Calculated properties

Rb3Au7 (#65), positive charge carriers (holes) | r²SCAN + SOC (remark: The undoped crystal's own electrons and holes change the coefficient by 10 μV/K or more up to 10²¹ per cm³ at 300 K, up to 10²¹ at 600 K and up to 10²¹ at 900 K, and the second set's often at heavier doping and lower temperature too. Those values, of which some even have their sign reversed, hang on the overlap, and on giving electrons and holes the same relaxation time. r2SCAN can close a real gap. HSE06 gives these bands no gap) | maximum PF/τ at 900 K 0.019 ×10¹⁰ W/(m K² s)
Hf6RhSb2 (#189) | DFT (r2SCAN) | a-axis resistivity at 300 K 130 μΩ·cm | resistivity parallel to c at 300 K 19 μΩ·cm